DFT results

BEEF-vdW run on TlHBr₂, (100) slab, ca. 7 Å thick, in the ordered crystal's own setting, outermost Br sites occupied by Cl finished: calculated lowest direct band-gap energy E_dir = 3.048 eV
DFT-PBEsol run on Ca₂Ru₃CoGe₄ (P4̄m2), iron on the ruthenium site (Fe_Ru) (site 1 of 3), 1 in every 9 substituted (remark: doubtful: it relaxed to a cell whose proportions differ from the given one's by over 8%) finished: substitution energy = 0.38 eV
MVS run on Nb₂Si(100) surface (I4/mcm), slab thickness = 9.2 Å finished: work function φ = 3.45 eV
DFT-PBEsol run on Sc4RhPt2Pd (R-3m), Al substituting for Pt, 1 in 8 finished: substitution energy = 1.58 eV
SOGGA11 run on BaScCuSe3 (Cmcm), Br substituting for Se (4-fold site), 1 in 18 finished: substitution energy = 1.17 eV
DFT-PBEsol run on La2AgSi (P21/m), neutral Si interstitial, 32-atom cell, from the pure elements finished: E_form = -0.24 eV
DFT-r2SCAN run on Pd₃Cu₅ (Cmmm), neutral vacancy on the palladium sublattice (V_Pd) (next to 10 Cu and 2 Pd), 32-atom simulation cell finished: average displacement of first-nearest-neighbor atoms away from the defect site = -0.059 Å, displacement d_max of the most displaced host atom = 0.114 Å
DFT-HSE06 run on MgC₂ (P4₂/mnm), gold on the magnesium site (Au_Mg), with 12.5% gold finished: calculated ε(lowest unoccupied) − ε(highest occupied) = 0.983 eV, cell spin magnetic moment = 1 μB, maximum site-projected spin moment = 0.391 μB
DFT-r2SCAN run on AlGa4NP4 (Cm) finished: volume per atom = 18.2 Å^3/atom
Stillinger-Weber (force field) run on Cd4ZnS4Se (Imm2), (010) surface, 8.1 Å film finished: surface energy σ = 0.92 J/m^2
DFT-PBEsol run on Ba4CaInAl5 (P-6m2), neutral In-on-Ca antisite, 44-atom cell, from the pure elements finished: E_form = 0.46 eV
DFT-r2SCAN run on Ir₂Si (Pnma), zinc on the silicon site (Zn_Si), 1 in every 8 substituted finished: unit cell dimension a = 5.272 Å, length of lattice vector b = 3.998 Å, cell length c = 7.675 Å, ⟨d⟩ from the doped site to its 7 NNs = 2.548 Å, change in average atomic volume = 0.251 %
DFT-r2SCAN run on La₂BiSbTe₂ (P4̄m2), neutral native tellurium interstitial (Teᵢ), 24-atom supercell, referenced to the pure elements (remark: doubtful) finished: E_form = 3.24 eV
r²SCANh run on HfSnPtS₆ (P3m1) finished: calculated largest E_g near the Fermi energy = 1.645 eV, calculated ε(lowest unoccupied) − ε(highest occupied) = 1.645 eV
DFT-r2SCAN run on LaAgCuGe2 (I-4m2) finished: density of states N(E) averaged over approximately E_F ± 0.2 eV = 0.258 states/eV per atom
DFT-PBEsol run on RaCa₂As₂(112̄0) surface (P3̄m1), slab thickness = 7.3 Å finished: surface energy σ = 0.73 J/m^2